Within PBEsol, GeSiO4 in I41md (-1% biaxial strain in the (001) plane) is found to have an a-axis length of 6.035 Å, a c of 5.609 Å, a calculated density of 5.355 g/cm³, a mean nearest-neighbor separation of 1.790 Å, a min. Ge–1NN distance of 1.857 Å and a first-shell Ge bond distance (max.) of 1.883 Å.
Within PBE, Sn3GeO8 in Cmmm is found to have an a-axis length of 6.695 Å, a unit-cell parameter b of 6.725 Å, a c of 6.328 Å, a calculated density of 6.490 g/cm³ and a mean nearest-neighbor separation of 1.996 Å.
wurtzite aluminum nitride (+0.8% uniaxial strain parallel to [0001]) was studied in PBE, where its a-axis length equals 3.131 Å, its c equals 5.068 Å, its calculated density equals 3.163 g/cm³, its mean nearest-neighbor separation equals 1.908 Å, its min. N–1NN distance equals 1.908 Å and its first-shell N bond distance (max.) equals 1.925 Å. In experiments on unstrained AlN (hexagonal, P63mc), the density is 3.28 g/cm³. In experiments on unstrained AlN (wurtzite, P63mc), a = 3.11, c = 4.98 Å (298 K, ultrafine powder, X-ray diffraction).
SnGe2SiO8 in Pm was studied in PBEsol, where its a-axis length equals 4.440 Å, its unit-cell parameter b equals 2.923 Å, its c equals 8.956 Å, its calculated density equals 6.002 g/cm³, its mean nearest-neighbor separation equals 1.866 Å and its β (conventional cell) equals 90.63 deg.